| Compound | Space group | Case | Theory | Remark | Result |
|---|---|---|---|---|---|
| an isolated pair of neutral Li and Tc atoms | - | lowest electronic state found, head-on collision, by centre-of-mass energy | scalar-relativistic CCSD(T) | not checked against measurements | distance of closest approach r$_{0}$ at E = 1000 eV 0.3184 Å; distance of closest approach r$_{0}$ at E = 3000 eV 0.1842 Å |
| amorphous form of InGaZnO$_{4}$ | - | Ga atom (with a share of the trapped electrons; neighbours O at 1.88, 1.89 and 1.90 Å; nearest metal Ga at 2.60 Å; 1.56 Å from the defect) at an O vacancy (charge 0; the missing O was bonded to 2 Ga and 1 Zn; nearest metals Ga at 1.6 Å, Ga at 1.6 Å, Zn at 2.0 Å, Zn at 3.8 Å and In at 3.8 Å) | LAK on r²SCAN geometries | such values missed their lab check; a learned potential made the glass | NQCC C_Q for Ga-71 13.9 MHz; electric field gradient asymmetry parameter 0.40 |
| pristine Cu(111) | - | reaction Hf(NMe2)4 → C8H23HfN4* + H* (by C-H scission; Hf(NMe2)4 = tetrakis(dimethylamido)hafnium) at a full inhibitor layer of methanesulfonic acid (bound by MeSO3H → CH3SO3* + ½ H2; 5.4 per nm²), 1.48 nm² cell, gas at 10 Pa | transition-state theory on optB88-vdW//r²SCAN+rVV10 | not checked against measurements; an inhibitor lifts off the surface, over an unknown barrier; an unconfirmed saddle; includes a rearrangement of the surface; the inhibitors move aside, over an unknown barrier; the reference layer relaxed to a lower form; with estimated vibrations | base-10 logarithm of the per-site net rate in s⁻¹ at 150 °C, assuming no competing reactions -7.0; base-10 logarithm of the per-site net rate in s⁻¹ at 250 °C, assuming no competing reactions -6.7; base-10 logarithm of the per-site net rate in s⁻¹ at 350 °C, assuming no competing reactions -6.4 |
| CaF2 | Fm-3m | Cl on F's site | r²SCAN with HSE06 band edges | the carriers may be the host's own; a charge may not be stable | zero-phonon line for electron capture in charge state +1 7.78 eV; relaxation energy for electron capture in charge state +1 2.00 eV; avg. phonon energy (e⁻ capture at q = +1) 43 meV; lower-bound estimate of the Huang–Rhys parameter S for electron trapping in charge state +1 46.1; configuration-coordinate crossing-point barrier for electron capture by the +1 charge state 4.19 eV; spectral width of the emission at room temperature (e⁻ capture, initial q = +1) 0.84 eV |
| amorphous In-Ga-Zn oxide (In:Ga:Zn = 2:1:1) | - | O atom (bonded to 1 In, 1 Ga and 1 Zn; to 2 In, 1 Ga and 1 Zn without the defect; 2.84 Å from the defect) at an O vacancy (charge 0; the missing O was bonded to 3 In and 1 Zn; nearest metals Zn at 1.7 Å, In at 1.8 Å, In at 2.2 Å, In at 2.6 Å and Zn at 3.5 Å) | HSE06 on r²SCAN geometries | such values missed their lab check; a learned potential made the glass | C_Q(¹⁷O) 4.86 MHz |
| gas-phase reaction Rh2Cl6 → 2 RhCl3 | - | - | r²SCAN-D4//PBE0-D3(BJ) | not checked against measurements; a ground state's spin is unsure | dissociation enthalpy ΔH$_{diss}$ at 298 K 176.7 kJ/mol |
| a-InGaZnO (In:Ga:Zn = 1:2:1) | - | O atom (bonded to 1 In and 2 Ga; 2.89 Å from the defect) at an O vacancy (charge +2; the missing O was bonded to 2 Ga and 1 Zn; nearest metals Zn at 2.2 Å, Ga at 2.3 Å, Ga at 2.3 Å, Ga at 3.0 Å and Ga at 3.2 Å) | DFT (r2SCAN) | not checked against measurements; a learned potential made the glass; without the cell's charged background, about 0.2 eV higher per unit of positive charge; with the core hole its sign may differ | initial-state contribution to the O 1s binding energy shift from the average over O atoms in the defect-free film 0.76 eV; initial-state O 1s core-level binding energy shift relative to the same atom in the defect-free structure 0.43 eV |
| pristine Mo(110) | - | reaction [C2H5O]* + Mo(NtBu)2(NMe2)2 → NMe2* + [C2H5O]Mo(NtBu)2(NMe2) (Mo(NtBu)2(NMe2)2 = bis(tert-butylimido)bis(dimethylamido)molybdenum) at a full inhibitor layer of ethanol (bound by EtOH → C2H5O* + ½ H2; 5.9 per nm²), 1.54 nm² cell | optB88-vdW//r²SCAN+rVV10 | not checked against measurements; from a constrained structure, not a true saddle | apparent activation energy relative to the separated reactants 0.93 eV; activation barrier relative to the adsorbed state 1.92 eV |
| antipolar Pbca Hf$_{0.5}$Zr$_{0.5}$O$_{2}$ co-doped with 12.5% Gd and 6.25% Si on the cation sublattice and charge-compensated by 3.12% vacancies on the O sublattice | - | stress-free, one quasi-random Hf13Zr13Gd4Si2O62 cell | r²SCAN+rVV10 | - | effective CN of Gd 6.7; mean bond length of gadolinium atoms 2.322 Å; effective CN of Hf 6.5; mean bond length of hafnium atoms 2.120 Å; effective CN of Zr 6.4; mean bond length of zirconium atoms 2.140 Å |
| Cr5B3 | I4/mcm | r2SCAN structure | PBEsol + Boltzmann transport with a constant mean free path | not checked against measurements | orbital magnetoresistance with the field perpendicular to the current (three-axis average, field × mean free path = 100 T nm) 4.5 %; orbital magnetoresistance with the field perpendicular to the current (three-axis average, field × mean free path = 1000 T nm) 68 %; orbital contribution to the longitudinal magnetoresistance at Bλ = 100 T nm, averaged over x, y and z 2.7 %; orbital contribution to the longitudinal magnetoresistance at Bλ = 1000 T nm, averaged over x, y and z 32 % |
| H⁻ production by DEA to gas-phase MoH$_{2}$F$_{3}$ with MoHF$_{3}$ as the neutral fragment | - | - | CCSD(T)//ωB97X-D3(BJ) | not checked against measurements | thermodynamic threshold (T = 0 K) 1.05 eV |
| reaction ZrCl4* + Si* → ZrCl3* + SiCl* on Si-terminated ZrSi2(021) (axes c < a < b) | - | - | rev-vdW-DF2 | - | stretched Zr-Cl bond length in the TS geometry (bond breaking) 2.66 Å; chlorine-silicon distance in the activated complex (bond being formed) 2.55 Å; magnitude of the TS imaginary frequency with the slab atoms held fixed 43 cm^-1; Bader charge on the adsorbate in the transition state (net) -0.48 e; ZPE correction to the forward barrier -0.01 eV |
| Al(CH3)3 adsorbed on Al-terminated θ-CuAl2(001) | - | - | detailed balance with unit sticking on rev-vdW-DF2 | this method missed its lab check on binding energies | log10 of the thermal desorption rate constant k$_{des}$ in s⁻¹ at 200 °C 7.4; log10 of the thermal desorption rate constant k$_{des}$ in s⁻¹ at 300 °C 9.1; log10 of the thermal desorption rate constant k$_{des}$ in s⁻¹ at 400 °C 10.2 |
| B19 WIr | Pmma | (111) top surface, current along [1-10], single crystal with fully diffuse surfaces | r²SCAN + a Boltzmann size-effect model | not checked against measurements; its bulk resistivity comes from a calculation that missed its lab check | square-wire resistivity at 295 K and 5 nm linewidth 26.2 uOhm cm; square-wire resistivity at 295 K and 10 nm linewidth 19.0 uOhm cm; square-wire resistivity at 295 K and 20 nm linewidth 15.3 uOhm cm |
| Si(100)-(2×1), with one H on each dimer atom | - | etch step (*Ge)(*Si)(*SiH)SiF + HF(g) → (*Ge)(*Si)SiF2 + *SiH2 (HF breaking the Si-Si dimer bond; Ge in place of one of the site's Si neighbours), 1.18 nm² cell | r²SCAN+rVV10 | - | change in zero-point energy from the adsorbed state to the transition state -0.10 eV; zero-point vibrational energy correction to the TS energy, with separated reactants as the zero of energy -0.03 eV; ZPVE correction to the adsorption energy before reaction 0.07 eV; reaction ZPE change, ΔZPE_rxn (product minus separated reactants) 0.03 eV |
| the reaction RuO(CH2CHCHCH2)* → RuO* + CH2CHCHCH2* on Ru(0001) | - | - | rev-vdW-DF2 | this method puts whole depositions too far uphill | energy change of the surface reaction, each species adsorbed on its own 0.10 eV |